Formula; Case; Method; Remark; Result
amorphous In-Ga-Zn oxide (In:Ga:Zn = 3:2:1); "O atom (bonded to 2 In and 1 Ga; 2.48 Å from the defect) at interstitial H (charge -1; as a hydroxyl; nearest metals Ga at 2.4 Å, Ga at 2.5 Å, Zn at 2.5 Å, In at 2.7 Å and In at 2.7 Å)"; HSE06 on r²SCAN geometries; "such values missed their lab check; a learned potential made the glass; it may ionize in a larger cell; metals trap two of the electrons, and in HSE06 such forms are almost never as stable as charge +1"; C_Q(¹⁷O) 4.65 MHz
surface reaction MoO₂Cl₂_ads → MoOCl₂_ads + O_ads on Mo(321) with 7.2 × 10¹⁴ cm⁻² of preadsorbed CO; surface cell area 1.11 nm²; harmonic transition-state theory on rev-vdW-DF2; "this method missed its lab check on clean surfaces' barriers; the layer rearranges into a higher form than its reference, and a lower one may exist; may be too fast, as any rise to the separated fragments isn't counted"; base-10 logarithm of the reaction probability per incident gas molecule at 300 °C, if not blocked by the layer 0.0
aqueous [Cr(H3SiO4)(OH)(H2O)4]⁺; "octahedral, quartet, ligand bound by 1 O, protonated at O ×3; ligand, in any protonation state: silicate"; ωB97M-V/SMD//B3LYP-D4 with no outer waters; -; "E_HOMO -10.088 eV; LUMO energy (may be a diffuse state) 0.391 eV; ΔE_solv (continuum model) -416.6 kJ/mol; μ (center-of-mass origin) 19.15 D"
NbCl₅⁻ + C₂H₄⁺ ion-pair channel of gas-phase NbCl₅(C₂H₄) under electron impact; -; PBE0-D3(BJ)//ωB97X-D3(BJ); not checked against measurements; 0 K thermochemical threshold energy 7.31 eV
bare Cu(100); "surface Cu atom (bonded to 8 Cu, and to Si of the adsorbate; level with the adsorbate-free surface's top heavy atom; one of 2 alike) beside reacted Si2H6 (split into 2 × SiH3 (on Cu)), coverage 0.99 per nm²"; r²SCAN on r²SCAN+rVV10 geometries; other products may be lower; "Cu Bader charge (ground state) -0.03 e; Bader charge on Cu in the core-hole state, including the charge of the hole 0.45 e"
monoclinic ZrO2(010) between TiN(001) electrodes; "added Al atom (bonded to 5 O at 1.78 to 1.97 Å; 2.4 Å into the monoclinic ZrO2(010) from the electrode's outer plane) at Al on N's site (2.4 Å into the monoclinic ZrO2(010) from the electrode's outer plane) in a stack"; PBEsol ΔSCF on r²SCAN geometries; "atoms' shifts narrowly missed their lab check; one small model of the interface; the stack has a lower, rebuilt form; includes a wider rearrangement of the stack; atoms move off their sites; the stack's own moments are left out; the oxide's binding energies are probably too high"; Al 2p CEBE (zero at EF, scale calibrated to one measured line) 75.13 eV
dissociation step AlH(N(CH₃)₃)(ad) → AlH(ad) + N(CH₃)₃(ad) on the Al-terminated Ni₂Al₃(10-11) slab; -; RPBE//rev-vdW-DF2; -; intrinsic activation energy of the surface step, from the adsorbed reactant 0.60 eV
a-In–Ga–Zn–O with cation ratio In:Ga:Zn = 1:1:2; "O atom (neighbours Ga at 1.87 Å (which has 3 O), Ga at 1.88 Å (4 O), In at 2.08 Å (4 O); 3.0 Å from the defect) at an O vacancy holding one H (charge 0; as H on metal; the missing O was bonded to 2 Ga and 1 Zn; nearest metals Ga at 1.5 Å, Zn at 2.0 Å, In at 3.0 Å, Zn at 3.2 Å and Zn at 3.3 Å)"; HSE06 on r²SCAN geometries; "not checked against measurements; a learned potential made the glass; this form is never the stable one in HSE06"; "A_iso(¹⁷O) -89.0 MHz; ¹⁷O hyperfine coupling Axx (smallest-magnitude principal value) -79.0 MHz; principal ¹⁷O hyperfine coupling constant of intermediate magnitude -80.0 MHz; oxygen-17 principal hyperfine parameter A of largest magnitude -107 MHz"
MnP-type NiSi (111) twin boundary with B in place of Si; boundary loaded with 0.88 solute atoms per nm²; RPBE; not checked against measurements; most-stable-site segregation energy, bulk NiSi same-site reference, negative when bound -0.50 eV
a bilayer of HfSSe (S-Hf-Se from the bottom) on GaSe in AbbA CaB stacking; sites lettered from the bottom, anions in capitals, strained to a common lattice; rev-vdW-DF2; not checked against measurements; "potential step (top vacuum minus bottom vacuum) -13.8 mV; rigid-layer shear mode frequency 10.7 cm⁻¹; interlayer breathing mode of rigid layers 25.9 cm⁻¹"
normal spinel magnesium aluminium oxide; Taᵢ defect; DD-RSH-CAM; "a lower state may be missing; a charge may not be stable; this method missed its lab check"; lowest thermodynamically stable charge state -3 e
InF3(01-12); "ligand transfer F* + AlCl(CH3)2 → Cl* + AlF(CH3)2, which hands Cl to a top In atom (originally bonded to 6 F; already with 1 Cl in place of as many F), 1.17 nm² cell"; ωB97M-V//r²SCAN+rVV10; "not checked against measurements; other bonds change too"; "net reaction energy including product desorption, relative to the separated reactants -0.22 eV; energy change from the separated reactants to the products as adsorbed, desorption not included -2.45 eV; energy to desorb the gaseous product 2.24 eV"
free monolayer of h-BN; one impact of a neutral 25 eV Cl atom, incident along the normal, on a line that passes 0.71 Å from B at the top and 0.73 Å from N at the top, slab at 0 K; r²SCAN molecular dynamics; "not checked against measurements; an atom too slow to escape was removed all the same; one trajectory, not a mean"; N_broken (slab bonds, final) 0.00
Pt on Cu's site in amorphous Cu50Zr50; mean over sites; RPBE on r²SCAN geometries; "not checked against measurements; a learned potential made the glass; some hops end in hardly any well; sites were chosen for an easy hop of the host's atom"; energy barrier for hopping into an adjacent Cu vacancy 0.98 eV
wurtzite AlN with Ga on 12.5% of the cation sites and Gd on 12.5% of the cation sites; stress-free, one quasi-random Al36Ga6Gd6N48 cell, lowest unconstrained path found for polarization reversal in 48 formula units; HSE06 on r²SCAN+rVV10 geometries; 4f levels left out; computed band-gap energy (at the transition state) 3.93 eV
pristine (0001) facet of Co; ordered monolayer of the carboxylic acid C12H25NO2 (R-COOH → RCOO* + ½ H2, R = 11-aminoundecyl); optB88-vdW on rev-vdW-DF2 geometries; "not checked against measurements; a small difference, which magnifies errors"; "ΔE_rxn per additional molecule for a coverage change from 3.81 to 4.76 nm⁻² (exothermic if negative) -2.8 eV; ΔE_rxn per additional molecule for a coverage change from 4.76 to 5.44 nm⁻² (exothermic if negative) -2.3 eV"